Computed values

According to binary-encounter-Bethe (BEB) theory on Hartree-Fock orbitals with an ωB97M-V threshold, gaseous TiH(vinyl)3 (name: hydridotrivinyltitanium) (remark: not checked against measurements) has a total electron-impact ionization cross section at 70 eV of 18.8 Å², a total electron-impact ionization cross section at 100 eV of 18.2 Å², a total electron-impact ionization cross section at 200 eV of 14.3 Å², a total electron-impact ionization cross section at 500 eV of 8.37 Å² and a total electron-impact ionization cross section at 1000 eV of 5.07 Å².
According to binary-encounter-Bethe (BEB) theory on G0W0 levels//ωB97X-D3(BJ), gaseous LaCl2(NHMe) (name: dichloro(methylamido)lanthanum) (remark: not checked against measurements) has a total electron-impact ionization cross section at 70 eV of 18.7 Å², a total electron-impact ionization cross section at 100 eV of 17.8 Å², a total electron-impact ionization cross section at 200 eV of 13.8 Å², a total electron-impact ionization cross section at 500 eV of 7.88 Å² and a total electron-impact ionization cross section at 1000 eV of 4.73 Å².
According to binary-encounter-Bethe (BEB) theory on G0W0 levels//ωB97X-D3(BJ), gaseous GeCl3(NHtBu) (name: (tert-butylamino)trichlorogermane) (remark: not checked against measurements) has a total electron-impact ionization cross section at 70 eV of 26.8 Å², a total electron-impact ionization cross section at 100 eV of 25.8 Å², a total electron-impact ionization cross section at 200 eV of 20.1 Å², a total electron-impact ionization cross section at 500 eV of 11.6 Å² and a total electron-impact ionization cross section at 1000 eV of 6.97 Å².
According to binary-encounter-Bethe (BEB) theory on G0W0 levels//ωB97X-D3(BJ), gaseous BClI2 (name: chlorodiiodoborane) (remark: not checked against measurements) has a total electron-impact ionization cross section at 70 eV of 15.7 Å², a total electron-impact ionization cross section at 100 eV of 14.5 Å², a total electron-impact ionization cross section at 200 eV of 10.6 Å², a total electron-impact ionization cross section at 500 eV of 5.88 Å² and a total electron-impact ionization cross section at 1000 eV of 3.47 Å².
According to binary-encounter-Bethe (BEB) theory on G0W0 levels//ωB97X-D3(BJ), gaseous In(OMe)2 (name: dimethoxoindium) (remark: not checked against measurements) has a total electron-impact ionization cross section at 70 eV of 14.5 Å², a total electron-impact ionization cross section at 100 eV of 14.4 Å², a total electron-impact ionization cross section at 200 eV of 12.0 Å², a total electron-impact ionization cross section at 500 eV of 7.34 Å² and a total electron-impact ionization cross section at 1000 eV of 4.54 Å².
According to binary-encounter-Bethe (BEB) theory on G0W0 levels//ωB97X-D3(BJ), gaseous WFCl2 (name: dichlorofluorotungsten) (remark: not checked against measurements) has a total electron-impact ionization cross section at 70 eV of 13.0 Å², a total electron-impact ionization cross section at 100 eV of 12.7 Å², a total electron-impact ionization cross section at 200 eV of 10.1 Å², a total electron-impact ionization cross section at 500 eV of 6.02 Å² and a total electron-impact ionization cross section at 1000 eV of 3.66 Å².
At the binary-encounter-Bethe (BEB) theory on G0W0 levels//ωB97X-D3(BJ) level, gaseous Pt(CO)2 (name: dicarbonylplatinum) (remark: not checked against measurements) shows a total electron-impact ionization cross section at 70 eV of 13.3 Å², a total electron-impact ionization cross section at 100 eV of 13.2 Å², a total electron-impact ionization cross section at 200 eV of 10.9 Å², a total electron-impact ionization cross section at 500 eV of 6.64 Å² and a total electron-impact ionization cross section at 1000 eV of 4.09 Å².
At the binary-encounter-Bethe (BEB) theory on G0W0 levels//ωB97X-D3(BJ) level, gaseous Si(iPr)Cl2 (name: dichloro(isopropyl)silicon) (remark: not checked against measurements) shows a total electron-impact ionization cross section at 70 eV of 18.9 Å², a total electron-impact ionization cross section at 100 eV of 18.0 Å², a total electron-impact ionization cross section at 200 eV of 13.8 Å², a total electron-impact ionization cross section at 500 eV of 7.91 Å² and a total electron-impact ionization cross section at 1000 eV of 4.74 Å².